Calculated properties

Calculations on P at the bcc Mo Σ3(110) twist grain boundary (solute concentration at the boundary of 1 atom/0.84 nm²) with RPBE (remark: the same calculation in r2SCAN missed its lab check) yield a segregation energy at the preferred site with respect to the substitutional position in bulk Mo (negative = exothermic) of -0.41 eV.
With r2SCAN on r2SCAN+rVV10 geometries, we obtain for the reaction Si-O + H2O → Si-OH + H-O of one molecule with one Si-O bond in SiO2 (amorphous) (one bond selected for low ETS, r = 1.61 Å, CN(attacked Si) = 4 O, CN(leaving O) = 2 Si, θ(Si–O–Si) = 132°) (remark: not checked against measurements; a learned potential made the glass) a pre-reaction complex (PRC) formation energy from the free gas molecule and the empty glass host of -0.24 eV.
Calculations on Al(C2H5)2(EtCp) adsorbed on Al/Ir-terminated IrAl(110) with rev-vdW-DF2 (remark: this method missed its lab check on binding energies) yield an adsorption Gibbs free energy ΔG_ads(T, p) at T = 200 °C and p = 10 Pa, harmonic approximation of -1.64 eV, an adsorption Gibbs free energy ΔG_ads(T, p) at T = 300 °C and p = 10 Pa, harmonic approximation of -1.28 eV and an adsorption Gibbs free energy ΔG_ads(T, p) at T = 400 °C and p = 10 Pa, harmonic approximation of -0.93 eV.
With DD-PBE0 on HSE06 geometries, we obtain for vanadium incorporated on the zinc sublattice in wurtzite ZnO (P63mc) (charge +2, spin 1/2, about Cs symmetry, nucleus: Zn with 4 O at 1.94 to 2.10 Å, 3.28 Å from the atom with the most spin, mean of 4 alike) (remark: the isotropic part lacks core polarization) an isotropic hyperfine coupling constant of ⁶⁷Zn of 4.42 MHz and a Zn-67 anisotropic HFCC A_dip (A∥ = A_iso + 2A_dip) of 0.32 MHz.
Calculations on a C atom (bonded to 3 H and N; one of 3 alike) of gaseous (tert-butylimido)tris(ethylmethylamido)tantalum (Ta(NtBu)(NEtMe)3) (free gas-phase molecule) with r2SCAN+rVV10 yield a minimum C–H bond length of 1.09 angstrom, a maximum bond distance r_max(C–H) of 1.10 angstrom and a bond length d(C-N) of 1.45 angstrom.
With a collision-limit estimate on ωB97M-V//PBE0-D3(BJ), we obtain for the gas-phase reaction Sb(NEt2)3 → Sb(NEt2)2 + NEt2 (remark: not checked against measurements) a log10(k∞,max/s⁻¹) at 200 °C of -3.9, a log10(k∞,max/s⁻¹) at 300 °C of 0.4 and a log10(k∞,max/s⁻¹) at 400 °C of 3.5.
With RPBE-D3//r2SCAN+rVV10, we obtain for TiCl4 on hydroxylated β-Ga2O3(010) carrying 5.8 on-top and 5.8 bridging OH groups per square nanometre (0.73 intact molecules per nm²) (remark: not checked against measurements) an adsorption energy E_ads (negative = exothermic) of -1.47 eV.
With r2SCAN-D4//PBE0-D3(BJ), we obtain for the gas-phase reaction SnH3(OMe) → SnH2 + MeOH (remark: not checked against measurements) a reaction enthalpy ΔHr at T = 298 K of 103.6 kJ/mol.
With PBE0-D3(BJ)/SMD//B3LYP-D4, we obtain for the aqueous cleavage of the Si-N bond of Si(NH2)F2-NHSiH3 (a cluster model of silicon nitride) by water (3 further explicit waters, in pure water, an alternative to the lowest path found, associative path) (remark: this method missed its lab check; the vibrations don't confirm a saddle; ωB97M-V's Si-N barriers are far below those from measured etch rates) a largest free energy barrier at 25 °C measured from the reactants or any preceding minimum of 62.7 kJ/mol.
Calculations on Ta (Im-3m) (tensile loading in the [111] direction, uniaxial stress state) with r2SCAN yield an energy relative to the unstrained structure at 1% tensile strain of 1.1 meV atom⁻¹, an energy relative to the unstrained structure at 2.5% tensile strain of 6.9 meV atom⁻¹, an energy relative to the unstrained structure at 5% tensile strain of 26.9 meV atom⁻¹, an energy relative to the unstrained structure at 7.5% tensile strain of 56.5 meV atom⁻¹ and an energy relative to the unstrained structure at 8.8% tensile strain of 72.7 meV atom⁻¹.
With RPA+rSE@PBEsol//r2SCAN+rVV10, we obtain for RuCp2 adsorbed on β-Si3N4(0001) with 6.0 OH and 6.0 NH per nm² (0.67 intact molecules per nm²) (remark: not checked against measurements; the surface is metastable, as it has a lower form) an adsorption energy E_ads (negative = exothermic) of -0.56 eV.
With PBEsol, we obtain for the IrO2(110)-supported Ru_5 cluster (bare support) (most stable cluster geometry obtained, surface reaction not included) (remark: the same calculation in r2SCAN+rVV10 missed its lab check; may include a change of the surface itself; the thin slab distorts) a cluster binding energy per atom vs. separated adatoms on the surface (positive = bound) of 1.46 eV, a ΔE for detaching one adatom to infinite separation on the surface of 1.62 eV, an energy per atom above the bulk-metal reference of 1.52 eV, a cluster binding energy per atom with respect to atoms in vacuum (> 0 if bound) of 6.24 eV and a fragmentation energy into adsorbed clusters of 3 and 2 atoms of 2.43 eV.
Calculations on substitutional nitrogen in c-Si (charge state -1, off-center N, free-carrier scattering neglected) with HSE06 (partly with r2SCAN force constants) + T-matrix and Boltzmann transport (remark: the same calculation in r2SCAN missed its lab check on dopants that give free carriers; from a small supercell, whose images affect the defect strongly) yield a phononic thermal conductivity at 300 K with 1 × 10¹⁷ defects per cubic centimeter of 173 W/mK, a 300 K lattice thermal conductivity at a defect density of 1E18 cm-3 of 168 W/mK, a κph (T = 300 K, n_def = 1 × 10¹⁹ cm⁻³) of 138 W/mK and a 300 K lattice thermal conductivity at a defect density of 1E20 cm-3 of 72.8 W/mK.
With a mean-field microkinetic model on rev-vdW-DF2 (worse than guessing on published processes), we obtain for thermal ALD of TiAl on Al-terminated γ-TiAl(110) from TiCl4, then Al(C2H5)3 (doses: 10 Pa for 2 s then 100 Pa for 10 s, with 5 s purges) (remark: this model missed its lab check; saturation is unsure, as dense layers rebuild the surface; no growth of TiAl, with solid TiC favoured; that may be false, as this functional puts deposition too far uphill) a net Al gain per ALD cycle at a substrate temperature of 100 °C of 0.00 atoms/nm² and a net Ti gain per ALD cycle at a substrate temperature of 100 °C of 0.00 atoms/nm².
Calculations on the fragmentation of an isolated AlBr3(CO) molecule into AlBr3⁻ and CO upon electron attachment with CCSD(T)//ωB97X-D3(BJ) (remark: not checked against measurements) yield an Eth (thermochemical, 0 K) of -1.08 eV.
With B2GP-PLYP-D3(BJ)//ωB97X-D3(BJ), we obtain for the gas-phase ion-pair formation e⁻ + GaH(OMe)2 → GaH(OMe)⁺ + OCH3⁻ + e⁻ (remark: not checked against measurements) an Eth (thermochemical, 0 K) of 9.43 eV.
Calculations on rutile-structured TiO2 with N-for-O substitutions and O vacancies (2 and 1, respectively, per 8 f.u.) (lowest-energy config. found, zero-stress cell, s.g. Imm2, ideal-rutile axes a ≤ b, monodomain, const. strain, 0 K) with r2SCAN+rVV10 with PBEsol's Born charges and ε∞ (remark: this method missed its lab check; undoped rutile TiO2 comes out much too soft) yield a lowest principal static dielectric constant of 52.1, an intermediate principal component of the diagonalized static dielectric tensor of 62.8 and a largest principal static dielectric constant of 87.6.
With transition-state theory on ωB97M-V//PBE0-D3(BJ), we obtain for the gas-phase reaction Ge(OiPr)2 → GeH(OiPr) + Me2CO (remark: not checked against measurements; the saddle lies below the separated products) a base-10 logarithm of the high-pressure limiting rate constant (in s⁻¹) at 200 °C of -1.6, a base-10 logarithm of the high-pressure limiting rate constant (in s⁻¹) at 300 °C of 1.0 and a base-10 logarithm of the high-pressure limiting rate constant (in s⁻¹) at 400 °C of 2.9.
With rev-vdW-DF2, we obtain for substitutional Ta at the Cu site 3.5 Å below the Al-terminated θ-CuAl2(001) surface (remark: this method missed its lab check on pure metals; a whole plane shifted sideways, so it may depend on the slab's size) a Ta_Cu defect formation energy with chemical potentials from solid Ta and solid Cu of 1.97 eV.
With ωB97X-D3(BJ), we obtain for gaseous MoBr3⁻ (quintet, anion of: molybdenum tribromide) a charge on the Mo atom from Hirshfeld population analysis (HPA) of 0.25 e, a min. signed Hirshfeld charge on one Br atom of -0.43 e, a most positive Br net atomic charge by Hirshfeld partitioning of -0.39 e, a Hirshfeld spin population on the Mo atom of 3.57, a least positive Hirshfeld spin population of any bromine atom of 0.14 and a max. Hirshfeld spin on any one Br atom of 0.15.
Calculations on a substrate-free ZrO2 film with a thickness of 6 cation layers, cut parallel to the (010) plane of the polar Pca21 crystal (polar axis along c, under +1.5% biaxial strain, clean surfaces) with LDA on r2SCAN+rVV10 geometries (remark: not checked against measurements; it may have no barrier to the lower form; only metastable) yield a surface energy (mean of both faces, relative to the equally strained crystal) of 1.84 J/m², an excess energy over the strain-free bulk monoclinic polymorph (P21/c) of 610.0 meV per cation and an absolute vacuum-level difference between the two surfaces of 0.00 eV.
Calculations on the 24 Ga atoms in InGaZnO4 (amorphous, low density, 5.53 g/cm³) (quenched structure 5, no defects) with r2SCAN (remark: not checked against measurements; a learned potential made the glass) yield a SD over atoms of the Ga 1s chemical shift (initial state) of 0.27 eV, a lowest Ga 1s core-electron binding energy (CEBE) shift from the site average in the initial-state picture of -0.54 eV and a maximum initial-state Ga 1s binding-energy shift relative to the mean over these atoms of 0.54 eV.
Calculations on electron-attachment-induced dissociation of gaseous PBr into Br⁻ and a neutral phosphorus atom with ωB97M-V//ωB97X-D3(BJ) (remark: not checked against measurements) yield an Eth (thermochemical, 0 K) of -0.48 eV.
Calculations on the reaction SiH2SiH2* → 2 SiH2* on Mo/Si-terminated tetragonal MoSi2(110) with harmonic transition-state theory on optB88-vdW//rev-vdW-DF2 (remark: the same calculation in rev-vdW-DF2 missed its lab check on barriers) yield a log10 kf(200 °C) in s⁻¹ of 8.2, a log10 kf(300 °C) in s⁻¹ of 9.1, a log10 kf(400 °C) in s⁻¹ of 9.7 and a lg(k_rev/s⁻¹) at 300 °C, site-normalised, unit coverages of 6.9.
Calculations on Mg-Si co-doped h-BN-like AlN (16.7% Mg, 16.7% Si of cation sites), constrained to be planar (zero pressure, one Al32Mg8Si8N48 SQS) with r2SCAN+rVV10 (remark: not checked against measurements) yield a relative energy with respect to the wurtzite phase of 241.9 meV per formula unit.
Calculations on the reaction HCOO* → HCO* + O* on Rh(111) with harmonic transition-state theory on rev-vdW-DF2 (remark: this method missed its lab check on barriers) yield a log10 kf(200 °C) in s⁻¹ of 0.7, a log10 kf(300 °C) in s⁻¹ of 2.8, a log10 kf(400 °C) in s⁻¹ of 4.2 and a lg(k_rev/s⁻¹) at 300 °C, site-normalised, unit coverages of 5.1.
With RPBE//rev-vdW-DF2, we obtain for SiHCl3(ads) → SiHCl2(ads) + Cl(ads) on Si-terminated Mo5Si3(110) a transition-state energy relative to the gas-phase reactant of 1.05 eV.
With ωB97X-D3(BJ), we obtain for the gas-phase reaction MoOCl4 + Si(OCH3)(OSiH3)3 → MoO(CH3O)Cl3 + SiCl(OSiH3)3 (second reactant: a molecular model of a methoxy group; surface modeled: silica) a length of the newly formed Mo–O bond in the first product of 1.82 angstrom, a Mo-O Mayer BO (bond formed, product 1) of 1.12, a net atomic charge of Mo in the first product by Hirshfeld partitioning of 0.86 e, a length of the newly formed Si–Cl bond in the second product of 2.06 angstrom, a Mayer bond order of the second product's new silicon–chlorine bond of 1.12 and a Hirshfeld atomic charge of silicon at the reaction centre in the second product of 0.57 e.
Calculations on hcp Ru(0001) roughened by a two-layer-high mound of about one monolayer of its own atoms (surface area per cell: 101 Å²) with r2SCAN + Boltzmann transport (remark: this method missed its lab check) yield a 1 − p, with p the Fuchs specularity parameter (0 for specular reflection) of 0.842 and a slope of film resistivity versus inverse thickness per surface, thick-film limit of 6.03 μΩ cm nm.
Calculations on gaseous InBr3(PMe3) (name: tribromo(trimethylphosphine)indium) with B2GP-PLYP-D3(BJ)//ωB97X-D3(BJ) (remark: not checked against measurements) yield an ionization energy without geometry relaxation of 9.34 eV, an adiabatic ionization potential (cation consists of loosely bound fragments) of 8.77 eV, an adiabatic electron affinity (EA_a) of 1.44 eV and an anion VDE of 2.61 eV.
Calculations on an O atom (of a hydroxyl; neighbours In at 2.13 Å (which has 5 O), In at 2.21 Å (5 O), In at 2.47 Å (6 O); H at 1.006 Å; 1.01 Å from the defect) at an O vacancy holding two H (charge +2; as one H on metal and a hydroxyl; the missing O was bonded to 3 In; nearest metals In at 2.0 Å, In at 2.3 Å, In at 2.6 Å, In at 2.9 Å and In at 3.3 Å) in amorphous In-Ga-Zn oxide (In:Ga:Zn = 5:1:6) with r2SCAN ΔSCF (remark: a learned potential made the glass; without the cell's charged background, about 0.2 eV higher per unit of positive charge) yield an oxygen 1s core-level binding energy minus its mean value in the film without defects of 1.71 eV.
Calculations on the reaction HCl* → Cl* + H* on Si-terminated TiSi(210) (axes b < c < a) with optB88-vdW//rev-vdW-DF2 (remark: not checked against measurements) yield a reaction energy at infinite separation of the adsorbed species of -1.28 eV.